{"compound": "reaction MoO(OH)Cl2* + H* → MoOCl2* + H2O* on the Mo(111) surface", "method": "harmonic transition-state theory on r2SCAN+rVV10//rev-vdW-DF2", "remark": "the same calculation in rev-vdW-DF2 missed its lab check on barriers; the saddle is only one stage's, and another may be higher; DFT didn't follow the whole path", "log10 of the forward rate constant in s⁻¹ at 200 °C, per site at unit coverages": -8.1, "log10 of the forward rate constant in s⁻¹ at 300 °C, per site at unit coverages": -4.4, "log10 of the forward rate constant in s⁻¹ at 400 °C, per site at unit coverages": -1.7, "base-10 logarithm of the per-site reverse rate constant in s⁻¹ at 300 °C and unit coverages": 5.2}
{"compound": "cyclo[CH2CH2CH2CH2CH2CH2CH2CH]* + * → cyclo[CH2CH2CH2CH2CH2CH2CHCH]* + H* over Ru(0001)", "method": "harmonic transition-state theory on RPBE//rev-vdW-DF2", "log₁₀ of the forward rate constant kf (s⁻¹) at 200 °C": 13.0, "log₁₀ of the forward rate constant kf (s⁻¹) at 300 °C": 13.1, "log₁₀ of the forward rate constant kf (s⁻¹) at 400 °C": 13.1, "base-10 logarithm of the per-site reverse rate constant in s⁻¹ at 300 °C and unit coverages": 4.4}